Calculated properties

InGaZnO4 (amorphous, bare surface), surface Zn atom (bonded to 3 O, and to Cl of the adsorbate; 2.7 Å below the adsorbate-free surface's top heavy atom) beside intact adsorbed BCl3, 0.86 nm⁻² coverage; HSE06 ΔSCF on r2SCAN+rVV10 geometries (remark: its lab check passed, but had no case like this; one small patch, and a learned potential made the glass; partly dissociated, with a bond stretched by over 18%; at best metastable, as a reacted form is lower); Zn 2p3/2 CLS relative to the substrate component 0.23 eV
otherwise hydrogen-covered silicon (001)-(2×1) surface, reaction SiH3CH3(g) → SiH2CH3* + H* (dissociative adsorption) at neighbouring atoms of two dimers in one row (bare Si and bare Si), 2.36 nm² supercell; transition-state theory on rev-vdW-DF2//r2SCAN+rVV10 (remark: r2SCAN+rVV10 missed its lab check on barriers); log10 of the number of barrier crossings per second per free site from the gas at 1 Torr, 400 °C 4.6; log10 of the number of barrier crossings per second per free site from the gas at 1 Torr, 600 °C 4.1; log10 of the number of barrier crossings per second per free site from the gas at 1 Torr, 800 °C 3.8; log10 of the number of barrier crossings per second per free site from the gas at 1 Torr, 1000 °C 3.7; log10(k/s⁻¹) from the adsorbed state at 400 °C 11.8; log10(k/s⁻¹) from the adsorbed state at 600 °C 11.9
Mo(110) with 0.9 I per nm² on its terrace, etch step *MoI + *I → MoI2(g) (the Mo is an adatom, and takes I from the terrace), 1.12 nm² cell; r2SCAN+rVV10 (remark: not checked against measurements; the open-shell product is less sure); reaction energy including product desorption 6.81 eV; desorption energy of the product molecule 6.68 eV
methylated amorphous SiO2 (a model of SiOCH), with 2.8 Si-CH3 and 1.4 OH per nm², carrying the product of O-H* + MoOCl4 → O-MoOCl3* + HCl, reaction MoOCl3* + H2 → MoHOCl2* + HCl, 1.45 nm² cell, gas at 10 Pa; transition-state theory on HSE06-D3(BJ)//r2SCAN+rVV10 (remark: not checked against measurements; one patch of a glass that a learned potential made; the reference surface relaxed to a lower form; the slab may have a lower form); Arrhenius parameter E_a for the rate constant from the adsorbed state at 250 °C 1.17 eV; log10 of the surface reaction rate constant relative to the adsorbed state, k in s⁻¹, T = 250 °C -1.4; log10 k_r (reverse reaction, k_r in s⁻¹) at 250 °C 4.9; E_a for desorption of the gaseous product (Arrhenius, 250 °C) 0.15 eV; log10 of the rate coefficient for desorption of the gaseous product in s⁻¹ at 250 °C 12.8; log10 of the fraction of impinging molecules that react at 250 °C -13.8
a free-standing (100) film of 6 cation layers cut from monoclinic (P21/c) HfO2, with 1 × (O replaced by 2 Cl) on each face per 27 Å² cell; one-shot HSE06 on r2SCAN+rVV10 orbitals and geometries (remark: not checked against measurements); surface energy γ (mean of both faces, relative to the crystal and free HCl and H2O at 0 K) 1.08 J/m²; relative energy (references: monoclinic P21/c bulk, free HCl and free H2O, 0 K) 306.4 meV per cation; substitution energy per O replaced with 2 Cl, relative to the clean slab, with HCl as reactant and H2O as by-product (negative if exothermic) -1.262 eV; ionization energy shift with respect to the bare film (referenced to the bulk band edge, average of both faces) 0.68 eV
hydroxylated (-111) surface of monoclinic ZrO2, with 4.5 bridging OH groups per nm², reaction O-H* + Hf(NMe2)4 → O-Hf(NMe2)3* + HNMe2 (Hf(NMe2)4 = tetrakis(dimethylamido)hafnium) at a full inhibitor layer of trimethoxy(propyl)silane (bound by Si(nPr)(OMe)3 + H* → SiC5H13O2* + CH4O; 2.3 per nm²), less one molecule per cell,, 10 Pa gas pressure, 1.33 nm² cell; transition-state theory on optB88-vdW//r2SCAN+rVV10 (remark: not checked against measurements; with estimated vibrations); Arrhenius parameter E_a for the rate constant from the adsorbed state at 250 °C 0.27 eV; log10 of the surface reaction rate constant relative to the adsorbed state, k in s⁻¹, T = 250 °C 10.5; log10 k_r (reverse reaction, k_r in s⁻¹) at 250 °C 6.3; log10 of the fraction of impinging molecules that react at 250 °C 0.0
SiCl(CH3)2* dissociation to Si(CH3)2* + Cl* at the (111) surface of iridium; harmonic transition-state theory on rev-vdW-DF2 (remark: this method missed its lab check on barriers); log10(k_f/s⁻¹) at 200 °C 8.2; log10(k_f/s⁻¹) at 300 °C 9.0; log10(k_f/s⁻¹) at 400 °C 9.6; log10 of the reverse rate coefficient in s⁻¹ per surface site at 300 °C, for unit coverages of the reacting species 7.2
freestanding (100)-oriented film of rocksalt MgO (Fm-3m, 8 cation layers thick), (2×2) cell, 4 H2O(ads)/35 Å² on each side; PBEsol on r2SCAN+rVV10 geometries (remark: not checked against measurements); energy relative to the bulk rock salt (Fm-3m) phase and free H2O at 0 K -74.5 meV per cation